Calculated properties

Compound, Functional, Remark, Result
CaO(100) with a Ni(100) overlayer, r²SCAN+rVV10, this method failed a lab check: work of separation, work of separation 1.44 J m⁻²
C2/c GdNbO4(010) on P42/nmc HfO2(100), r²SCAN+rVV10, -, work of separation 1.61 J m⁻²; shortest nearest-neighbor distance across the interface 2.16 Å; interfacial dipole shift 0.325 eV
HgCdTe2(100) [zincblende (110)] with a cubic CdS(110) overlayer, r²SCAN+rVV10, -, work of separation 0.279 J m⁻²; shortest nearest-neighbor distance across the interface 2.54 Å; interfacial dipole shift 0.554 eV
Cmcm YGe3(010) on Im-3m W(110), r²SCAN+rVV10, -, work of separation 4.05 J m⁻²; shortest nearest-neighbor distance across the interface 2.52 Å; contact potential difference Φ(YGe3) − Φ(W) 0.00418 eV
HgCdTe2(001) [zincblende (100)] with a BiO2(11-1) overlayer, r²SCAN+rVV10, -, work of separation 0.460 J m⁻²; shortest nearest-neighbor distance across the interface 2.00 Å; interfacial dipole shift 0.168 eV
SrS(100) with a Ta5N6(0001) overlayer, r²SCAN+rVV10, this method failed a lab check: work of separation, work of separation 1.20 J m⁻²
LaSb5O12(10-14) with a GaF3(10-14) overlayer, r²SCAN+rVV10, -, work of separation 0.888 J m⁻²; shortest nearest-neighbor distance across the interface 1.81 Å; interfacial dipole shift 2.05 eV
I4/mmm Ca4P2O(001) on Fm-3m KCl(100), r²SCAN+rVV10, -, work of separation 0.782 J m⁻²; shortest nearest-neighbor distance across the interface 2.81 Å; interfacial dipole shift 1.09 eV
"CdTe(110) with a CaO(100) overlayer, fit 2", r²SCAN+rVV10, -, work of separation 0.317 J m⁻²; shortest nearest-neighbor distance across the interface 2.23 Å; interfacial dipole shift -1.15 eV
ZnSe(110) with a Ca(110) overlayer, r²SCAN+rVV10, this method failed a lab check: work of separation, work of separation 1.72 J m⁻²
C2/c LuNbO4(110) on P63mc AlN(10-10), r²SCAN+rVV10, -, work of separation 2.03 J m⁻²; shortest nearest-neighbor distance across the interface 1.76 Å; interfacial dipole shift -1.45 eV
I4/mmm Bi2O2Se(103) on R3m InGaZnO4(11-20), r²SCAN+rVV10, -, work of separation 0.962 J m⁻²; shortest nearest-neighbor distance across the interface 1.93 Å; interfacial dipole shift -0.122 eV
Cs2S(100) with a CuInS2(103) overlayer, r²SCAN+rVV10, -, work of separation 0.791 J m⁻²; shortest nearest-neighbor distance across the interface 2.44 Å; interfacial dipole shift 3.31 eV
FePt(101) with a Mn3Ga(112) overlayer, r²SCAN+rVV10, -, work of separation 3.95 J m⁻²; shortest nearest-neighbor distance across the interface 2.63 Å; contact potential difference Φ(Mn3Ga) − Φ(FePt) -0.202 eV
SrO(100) with a GaAs(100) overlayer, r²SCAN+rVV10, -, work of separation 0.866 J m⁻²; shortest nearest-neighbor distance across the interface 1.93 Å; interfacial dipole shift 3.11 eV
GaGeTe(0001) with a WC(10-10) overlayer, r²SCAN+rVV10, this method failed a lab check: work of separation, work of separation 0.352 J m⁻²
ThRh3(100) with a tetragonal YSi2(001) overlayer, r²SCAN+rVV10, -, work of separation 6.34 J m⁻²; shortest nearest-neighbor distance across the interface 2.31 Å; contact potential difference Φ(YSi2) − Φ(ThRh3) -0.161 eV
HfS2(0001) with a GdSb(100) overlayer, r²SCAN+rVV10, this method failed a lab check: work of separation, work of separation 0.467 J m⁻²
BeS(110) with a TaN(10-10) (P-6m2) overlayer, r²SCAN+rVV10, this method failed a lab check: work of separation, work of separation 0.328 J m⁻²
Fd-3m CoCr2O4(100) on I4/mmm BaO2(001), r²SCAN+rVV10, -, work of separation 0.725 J m⁻²; shortest nearest-neighbor distance across the interface 1.88 Å; interfacial dipole shift 1.33 eV
V2C(110) with an Al(111) overlayer, r²SCAN+rVV10, -, work of separation 4.31 J m⁻²; shortest nearest-neighbor distance across the interface 2.53 Å; contact potential difference Φ(Al) − Φ(V2C) 0.219 eV
GaAs(111)B with a Sr2NI(0001) overlayer, r²SCAN+rVV10, -, work of separation 0.157 J m⁻²; shortest nearest-neighbor distance across the interface 2.87 Å; interfacial dipole shift -0.0401 eV
AlGaAs2(001) [zincblende (100)] with an In4Se3(010) overlayer, r²SCAN+rVV10, -, work of separation 0.370 J m⁻²; shortest nearest-neighbor distance across the interface 2.69 Å; interfacial dipole shift -0.366 eV
In6S7(100) with a Sb2Te(0001) overlayer, r²SCAN+rVV10, this method failed a lab check: work of separation, work of separation 0.266 J m⁻²